First-principles data

Compound	System	Theory	Remark	Result
unmodified iridium (111)	ordered monolayer of the phosphonic acid C18H39O3P (R-PO(OH)2 → RPO3* + H2, R = octadecyl), packing density 3.93 molecules/nm², 1 per supercell	optB88-vdW on rev-vdW-DF2 geometries	not checked against measurements; a thicker slab probably binds a little more strongly	per-molecule reaction energy ΔEr (from the uncoated surface and gaseous reactant, ΔEr < 0 favorable) -3.00 eV
adsorbate-free GaN(10-10)	ordered monolayer of the phosphonic acid C6H7O3P (R-PO(OH)2 → RPO3H* + H*, R = phenyl, H* on a surface anion), packing density 3.04 molecules/nm², 1 per supercell	optB88-vdW on rev-vdW-DF2 geometries	not checked against measurements; protons moved, so the layer isn't quite the equation's product	per-molecule reaction energy ΔEr (from the uncoated surface and gaseous reactant, ΔEr < 0 favorable) -5.66 eV
rutile TiO2, clean (110) surface	ordered monolayer of the carboxylic acid C7H6O2 (R-COOH → RCOO* + H*, R = phenyl, H* on a surface anion), packing density 5.23 molecules/nm², 2 per supercell	BEEF-vdW on rev-vdW-DF2 geometries	not checked against measurements; sensitive to the slab's thickness; not every molecule is bonded to the surface; protons moved, so the layer isn't quite the equation's product	per-molecule reaction energy ΔEr (from the uncoated surface and gaseous reactant, ΔEr < 0 favorable) -1.16 eV
bare tetragonal SrTiO3(001), SrO-ended	ordered monolayer of the thiol C18H38S (R-SH → RS* + H*, R = octadecyl, H* on a surface anion), packing density 3.3 molecules/nm², 1 per supercell	optB88-vdW on rev-vdW-DF2 geometries	not checked against measurements	per-molecule reaction energy ΔEr (from the uncoated surface and gaseous reactant, ΔEr < 0 favorable) -3.42 eV
bare ZnO(10-10) in the wurtzite structure	ordered monolayer of the alcohol C4H10O (R-OH → RO* + H*, R = butyl, H* on a surface anion), packing density 3.98 molecules/nm², 2 per supercell	r²SCAN+rVV10 on rev-vdW-DF2 geometries	not checked against measurements; protons moved, so the layer isn't quite the equation's product	per-molecule reaction energy ΔEr (from the uncoated surface and gaseous reactant, ΔEr < 0 favorable) -1.77 eV
unmodified palladium (111)	ordered monolayer of the thiol C4H10S (R-SH → RS* + ½ H2, R = butyl), packing density 5.09 molecules/nm², 1 per supercell	optB88-vdW on rev-vdW-DF2 geometries	not checked against measurements; r2SCAN+rVV10's magnetism here may be an artefact	per-molecule reaction energy ΔEr (from the uncoated surface and gaseous reactant, ΔEr < 0 favorable) -1.79 eV
bare Pt(111)	ordered monolayer of the phosphonic acid C12H27O3P (R-PO(OH)2 → RPO3* + H2, R = dodecyl), 5 molecules per nm², 1 per cell	BEEF-vdW on rev-vdW-DF2 geometries	not checked against measurements	per-molecule reaction energy ΔEr (from the uncoated surface and gaseous reactant, ΔEr < 0 favorable) 0.23 eV; substrate work function before coating 5.92 eV
unmodified gold (111)	ordered monolayer of the alcohol C12H26O (R-OH → RO* + ½ H2, R = dodecyl), packing density 4.58 molecules/nm², 1 per supercell	optB88-vdW on rev-vdW-DF2 geometries	not checked against measurements; without the herringbone reconstruction	per-molecule reaction energy ΔEr (from the uncoated surface and gaseous reactant, ΔEr < 0 favorable) -0.59 eV
hexagonal 4H-SiC(0001) with one OH per top-layer Si	ordered monolayer of the aminosilane C11H19NSi (O-H* + R-SiMe2(NMe2) → O-SiMe2R* + HNMe2, R = benzyl), packing density 2.04 molecules/nm², 1 per supercell	BEEF-vdW on rev-vdW-DF2 geometries	not checked against measurements; on the hexagonally stacked one of this polytype's two terraces	per-molecule reaction energy ΔEr (from the uncoated surface and gaseous reactant, ΔEr < 0 favorable) -0.38 eV
unmodified titanium (0001)	ordered monolayer of the carboxylic acid C5H10O2 (R-COOH → RCOO* + ½ H2, R = butyl), packing density 4.49 molecules/nm², 1 per supercell	optB88-vdW on rev-vdW-DF2 geometries	not checked against measurements; r2SCAN+rVV10's magnetism here may be an artefact; a carboxylate has bent over, and binds through its carbon too; without spin, though the layer may be magnetic	per-molecule reaction energy ΔEr (from the uncoated surface and gaseous reactant, ΔEr < 0 favorable) -5.39 eV
bare (-111)-oriented monoclinic HfO2 surface	ordered monolayer of the phosphonic acid C7H9O3P (R-PO(OH)2 → RPO3H* + H*, R = benzyl, H* on a surface anion), packing density 4.58 molecules/nm², 2 per supercell	rev-vdW-DF2	not checked against measurements; a proton has passed between the heads, so the equation gives their average form	per-molecule reaction energy ΔEr (from the uncoated surface and gaseous reactant, ΔEr < 0 favorable) -2.93 eV; energy change per unit area on reaction of the gas with the uncoated surface (negative if energy is released) -13.4 eV/nm²
Ge(111), with one H on each top Ge atom	ordered monolayer of the alkyne C8H6 (Ge-H* + R-C≡CH → Ge-CH=CHR*, R = phenyl), 3.61 molecules per nm², 2 per cell	r²SCAN+rVV10 on rev-vdW-DF2 geometries	not checked against measurements	per-molecule reaction energy ΔEr (from the uncoated surface and gaseous reactant, ΔEr < 0 favorable) -2.37 eV
unmodified tungsten (110)	ordered monolayer of the phosphonic acid C18H39O3P (R-PO(OH)2 → RPO3H* + ½ H2, R = octadecyl), packing density 4.04 molecules/nm², 2 per supercell	rev-vdW-DF2	not checked against measurements	per-molecule reaction energy ΔEr (from the uncoated surface and gaseous reactant, ΔEr < 0 favorable) -4.18 eV; energy change per unit area on reaction of the gas with the uncoated surface (negative if energy is released) -16.9 eV/nm²; substrate work function before coating 5.07 eV
bare WC(0001), ending in W	ordered monolayer of the thiol C6H6S (R-SH → RS* + ½ H2, R = phenyl), packing density 3.42 molecules/nm², 1 per supercell	BEEF-vdW on rev-vdW-DF2 geometries	not checked against measurements; a ring has leant over, and binds through its carbons	per-molecule reaction energy ΔEr (from the uncoated surface and gaseous reactant, ΔEr < 0 favorable) -1.93 eV
bare hex-La2O3(0001)	ordered monolayer of the sulfonic acid C6H6O3S (R-SO3H → RSO3* + H*, R = phenyl, H* on a surface anion), packing density 3.74 molecules/nm², 2 per supercell	BEEF-vdW on rev-vdW-DF2 geometries	not checked against measurements; includes a rearrangement of the surface	per-molecule reaction energy ΔEr (from the uncoated surface and gaseous reactant, ΔEr < 0 favorable) -2.44 eV
unmodified ruthenium (0001)	ordered monolayer of the carboxylic acid C8H8O2 (R-COOH → RCOO* + ½ H2, R = benzyl), packing density 4.54 molecules/nm², 2 per supercell	optB88-vdW on rev-vdW-DF2 geometries	not checked against measurements	per-molecule reaction energy ΔEr (from the uncoated surface and gaseous reactant, ΔEr < 0 favorable) -1.89 eV
bare Ni(111)	ordered monolayer of the sulfonic acid C4H10O3S (R-SO3H → RSO3* + ½ H2, R = butyl), 3.21 molecules per nm², 1 per cell	BEEF-vdW on rev-vdW-DF2 geometries	not checked against measurements	per-molecule reaction energy ΔEr (from the uncoated surface and gaseous reactant, ΔEr < 0 favorable) -1.09 eV; substrate work function before coating 5.27 eV
unmodified aluminum (111)	ordered monolayer of the carboxylic acid C8H8O2 (R-COOH → RCOO* + ½ H2, R = benzyl), packing density 4.84 molecules/nm², 2 per supercell	BEEF-vdW on rev-vdW-DF2 geometries	not checked against measurements; a thicker slab binds a little more weakly	per-molecule reaction energy ΔEr (from the uncoated surface and gaseous reactant, ΔEr < 0 favorable) -1.69 eV
unmodified tantalum (110)	ordered monolayer of the phosphonic acid C11H26NO3P (R-PO(OH)2 → RPO3H* + ½ H2, R = 11-aminoundecyl), packing density 4.35 molecules/nm², 1 per supercell	optB88-vdW on rev-vdW-DF2 geometries	not checked against measurements	per-molecule reaction energy ΔEr (from the uncoated surface and gaseous reactant, ΔEr < 0 favorable) -4.52 eV
adsorbate-free MgO(100)	ordered monolayer of the amine C18H39N (R-NH2 → RNH2*, R = octadecyl), packing density 3.79 molecules/nm², 1 per supercell	rev-vdW-DF2	not checked against measurements	per-molecule reaction energy ΔEr (from the uncoated surface and gaseous reactant, ΔEr < 0 favorable) -2.08 eV; energy change per unit area on reaction of the gas with the uncoated surface (negative if energy is released) -7.9 eV/nm²
adsorbate-free TiN(100)	ordered monolayer of the thiol C11H22S (R-SH → RS* + ½ H2, R = undec-10-enyl), packing density 3.74 molecules/nm², 1 per supercell	BEEF-vdW on rev-vdW-DF2 geometries	not checked against measurements	per-molecule reaction energy ΔEr (from the uncoated surface and gaseous reactant, ΔEr < 0 favorable) -1.31 eV; substrate work function before coating 3.15 eV
uncoated θ-TaN(0001) whose outermost layer is Ta	ordered monolayer of the thiol C10H5F17S (R-SH → RS* + ½ H2, R = 1H,1H,2H,2H-perfluorodecyl), packing density 3.36 molecules/nm², 1 per supercell	BEEF-vdW on rev-vdW-DF2 geometries	not checked against measurements; the uncoated surface has a lower, rebuilt form	per-molecule reaction energy ΔEr (from the uncoated surface and gaseous reactant, ΔEr < 0 favorable) -3.41 eV
bare Cu(100)	ordered monolayer of the carboxylic acid C12H25NO2 (R-COOH → RCOO* + ½ H2, R = 11-aminoundecyl), 4.51 molecules per nm², 2 per cell	rev-vdW-DF2	not checked against measurements	per-molecule reaction energy ΔEr (from the uncoated surface and gaseous reactant, ΔEr < 0 favorable) -1.88 eV; energy change per unit area on reaction of the gas with the uncoated surface (negative if energy is released) -8.5 eV/nm²; substrate work function before coating 4.81 eV
β-Si3N4(0001) with OH at 6.0 × 10¹⁴ cm⁻² and NH at 6.0 × 10¹⁴ cm⁻²	ordered monolayer of the silanetriol C6H3F5O3Si (O-H* + R-Si(OH)3 → O-Si(OH)2R* + H2O, R = pentafluorophenyl), packing density 2 molecules/nm², 1 per supercell	r²SCAN+rVV10 on rev-vdW-DF2 geometries	not checked against measurements; the silanes aren't cross-linked; the uncoated surface has a lower, rebuilt form	per-molecule reaction energy ΔEr (from the uncoated surface and gaseous reactant, ΔEr < 0 favorable) -1.07 eV
unmodified rhodium (111)	ordered monolayer of the carboxylic acid C7H6O2 (R-COOH → RCOO* + ½ H2, R = phenyl), packing density 3.22 molecules/nm², 1 per supercell	rev-vdW-DF2	not checked against measurements	per-molecule reaction energy ΔEr (from the uncoated surface and gaseous reactant, ΔEr < 0 favorable) -1.09 eV; energy change per unit area on reaction of the gas with the uncoated surface (negative if energy is released) -3.5 eV/nm²; substrate work function before coating 5.46 eV
rutile GeO2, clean (110) surface	ordered monolayer of the amine C12H27N (R-NH2 → RNH2*, R = dodecyl), packing density 2.8 molecules/nm², 1 per supercell	optB88-vdW on rev-vdW-DF2 geometries	not checked against measurements; sensitive to the slab's thickness	per-molecule reaction energy ΔEr (from the uncoated surface and gaseous reactant, ΔEr < 0 favorable) -3.16 eV
unmodified niobium (110)	ordered monolayer of the carboxylic acid C11H5F17O2 (R-COOH → RCOO* + ½ H2, R = 1H,1H,2H,2H-perfluorodecyl), packing density 3.72 molecules/nm², 2 per supercell	r²SCAN+rVV10 on rev-vdW-DF2 geometries	not checked against measurements; a carboxylate has bent over, and binds through its carbon too	per-molecule reaction energy ΔEr (from the uncoated surface and gaseous reactant, ΔEr < 0 favorable) -4.30 eV
adsorbate-free RuAl(110)	ordered monolayer of the alkyne C20H38 (R-C≡CH → RCC* + ½ H2, R = octadecyl), packing density 3.99 molecules/nm², 1 per supercell	optB88-vdW on rev-vdW-DF2 geometries	not checked against measurements; r2SCAN+rVV10's magnetism here may be an artefact	per-molecule reaction energy ΔEr (from the uncoated surface and gaseous reactant, ΔEr < 0 favorable) -4.15 eV
β-Mo2N, clean (001) surface	ordered monolayer of the thiol C8H18S (R-SH → RS* + ½ H2, R = octyl), packing density 5.54 molecules/nm², 1 per supercell	rev-vdW-DF2	not checked against measurements; r2SCAN+rVV10's magnetism here may be an artefact; the uncoated surface has a lower, rebuilt form	per-molecule reaction energy ΔEr (from the uncoated surface and gaseous reactant, ΔEr < 0 favorable) -2.57 eV; energy change per unit area on reaction of the gas with the uncoated surface (negative if energy is released) -14.2 eV/nm²
rutile SnO2, clean (110) surface	ordered monolayer of the thiol C6H6S (R-SH → RS* + H*, R = phenyl, H* on a surface anion), packing density 3.11 molecules/nm², 2 per supercell	BEEF-vdW on rev-vdW-DF2 geometries	not checked against measurements; sensitive to the slab's thickness	per-molecule reaction energy ΔEr (from the uncoated surface and gaseous reactant, ΔEr < 0 favorable) -1.59 eV
α-Al2O3(0001) hydroxylated to 15.3 bridge-bonded OH per nm²	ordered monolayer of the silanetriol C11H24O3Si (O-H* + R-Si(OH)3 → O-Si(OH)2R* + H2O, R = undec-10-enyl), packing density 3.41 molecules/nm², 2 per supercell	rev-vdW-DF2	not checked against measurements; the silanes aren't cross-linked	per-molecule reaction energy ΔEr (from the uncoated surface and gaseous reactant, ΔEr < 0 favorable) -1.16 eV; energy change per unit area on reaction of the gas with the uncoated surface (negative if energy is released) -4.0 eV/nm²
bare CoSi2(111), ending in a Si-Co-Si trilayer	ordered monolayer of the phosphonic acid C8H19O3P (R-PO(OH)2 → RPO3H* + ½ H2, R = octyl), 4.1 molecules per nm², 2 per cell	optB88-vdW on rev-vdW-DF2 geometries	not checked against measurements; a packing that reacted further is lower, so the layer may not last; a proton has passed between the heads, so the equation gives their average form; includes a rearrangement of the surface	per-molecule reaction energy ΔEr (from the uncoated surface and gaseous reactant, ΔEr < 0 favorable) -2.79 eV